1. (101)-oriented alpha-cristobalite SiO2 with 4.9 Q3 Si-OH surface sites per nm², band of the Si-O stretch of OH bonded to Hf and Si (one mode per cell) at the reacting site before the step O-HfI3* + H → O-HfI2* + HI (earlier: HfI4 binds at O-H and loses I as HI), cell covering 1.6 square nanometres: DFT-PBEsol (remark: not checked against measurements; less sure, as it couples to atoms that were held; rough, from few k-points) infrared intensity per cell, sum of the two in-plane polarizations 400 km/mol